1. TiFeRhAl (space group F-43m, #216), vacancy on the Ti sublattice: r2SCAN with HSE06 band edges unpaired electrons (charge +1) 3, unpaired electrons (charge 0) 0.00, unpaired electrons (charge -2) 0.00
2. BaTiO3 (space group Amm2, #38), H interstitial: r2SCAN with HSE06 band edges (remark: further charges may be stable; By its imaginary polar vibration the perfect crystal would distort at 0 K, and these numbers are for the undistorted form) unpaired electrons (charge +1) 0.00, unpaired electrons (charge 0) 1